Simulation summary

[r²SCAN on HSE06 geometries] diamond cubic Si [Fd-3m], interstitial Co adjacent to a Ge substitutional (Co_i–Ge_Si), charge +1, spin 1, about C2v symmetry, nucleus: Co with 9 Si at 2.42 to 2.75 Å and 1 Ge at 2.77 Å, part of the defect and with the most spin (remark: not checked against measurements): quadrupole coupling eQVzz/h of ⁵⁹Co = 2.71 MHz
[PBEsol on HSE06 geometries] InGaZnO4 [P2/m], Co-on-Ga substitution (Co_Ga), Ga and Zn ordered in rows, charge 0, spin 2, about Cs symmetry, nucleus: Co with 5 O at 1.87 to 2.16 Å, part of the defect and with the most spin (remark: not checked against measurements): quadrupole coupling eQVzz/h of ⁵⁹Co = 149 MHz
[r²SCAN on HSE06 geometries] beta-Ga2O3 [C2/m], Co on Ga's site, charge -1, spin 3/2, on the Ga site with 6 O at a mean 2.00 Å, about Cs symmetry, nucleus: Co with 6 O at 2.00 to 2.18 Å, part of the defect and with the most spin (remark: not checked against measurements): quadrupole coupling eQVzz/h of ⁵⁹Co = -96.8 MHz
[r²SCAN on HSE06 geometries] 4H-SiC [P63mc], interstitial Co (Co_i), 4H polytype, charge 0, spin 1/2, about Cs symmetry, nucleus: Co with 4 C at 1.94 to 2.03 Å and 6 Si at 2.20 to 2.32 Å, part of the defect and with the most spin (remark: not checked against measurements; this charge is never the stable one): quadrupole coupling eQVzz/h of ⁵⁹Co = 105 MHz
[PBEsol on HSE06 geometries] m-HfO2, Co-on-Hf substitution (Co_Hf), charge -1, spin 2, about C1 symmetry, nucleus: Co with 5 O at 1.92 to 2.26 Å, part of the defect and with the most spin (remark: not checked against measurements; the sign means little, as η is near 1): quadrupole coupling eQVzz/h of ⁵⁹Co = 149 MHz